First-principles data

(01-18)-oriented rhombohedral CdHgS2 surface in R3m, outermost layer CdHgS2, subsurface CdHgS2, from the bulk band edges by r2SCAN+rVV10 -> electron affinity 5.45 eV
hexagonal TiS2 (titanium disulphide) in P63/mmc, (0001) face, outermost layer S, subsurface Ti, from the bulk band edges by r2SCAN+rVV10 -> electron affinity 5.98 eV
(001)-oriented orthorhombic CuLa2CsSe4 surface in Cmcm, outermost layer CsCuSe, subsurface Se, from the bulk band edges by r2SCAN+rVV10 -> electron affinity 2.96 eV
(10-1)-oriented monoclinic Ba2SiTe2Se2 surface in P21/m, outermost layer Ba, subsurface Te, from the bulk band edges by r2SCAN+rVV10 -> electron affinity 2.37 eV
(110)-oriented β-triboron silicide surface, outermost layer half a plane of B, subsurface Si and 2 B, from the bulk band edges by DFT-r2SCAN -> electron affinity 3.61 eV
(101)-oriented orthorhombic Ba2GeS4 surface in Pnma, outermost layer 2 S, subsurface Ba, S and Ge, from the bulk band edges by DFT-HSE06 -> electron affinity 2.11 eV
(100)-oriented monoclinic Zn3MgF8 surface in Cm, outermost layer F, subsurface Zn and F, from the bulk band edges by DFT-HSE06 -> electron affinity 3.11 eV
(100)-oriented monoclinic RuPS surface in P21/c, outermost layer S, subsurface Ru, from the bulk band edges by DFT-r2SCAN -> electron affinity 4.74 eV
(010)-oriented orthorhombic Al2SrSiO3N2 surface in P212121, outermost layer Sr, subsurface N (out of AlN), Al (out of AlN) and O, from the bulk band edges by DFT-HSE06 -> electron affinity 1.33 eV
(010)-oriented monoclinic Ag2TeS3 surface in Cc, outermost layer S, subsurface Ag, from the bulk band edges by DFT-HSE06 -> electron affinity 4.26 eV
rock-salt BaO in Fm-3m, (210) surface, ending in half a plane of BaO over BaO, from the bulk band edges by DFT-HSE06 -> electron affinity 0.37 eV; vs experiment: BaO (Fm-3m): electron affinity 1 eV (single crystal, approximate value, optical)
Sm2OS2 in P21/c, (001) surface, ending in S over S and O, from the bulk band edges by DFT-r2SCAN (remark: 4f levels left out) -> electron affinity 3.50 eV
orthorhombic LaTaON2 (lanthanum tantalum oxynitride) in Fmmm, (010) face, outermost layer O, subsurface Ta2N2, from the bulk band edges by DFT-r2SCAN -> electron affinity 4.26 eV
(111)-oriented cubic AlRhFeTi surface in F-43m, outermost layer Ti, subsurface Rh, from the bulk band edges by DFT-HSE06 -> electron affinity 2.01 eV
(001)-oriented orthorhombic TaAgK2S4 surface in Fddd, outermost layer K, subsurface 2 S, from the bulk band edges by r2SCAN+rVV10 -> electron affinity 2.40 eV
(103)-oriented tetragonal Lu2Ba3O6 surface in I4/mmm, outermost layer Ba, subsurface 2 O, from the bulk band edges by DFT-r2SCAN -> electron affinity 0.56 eV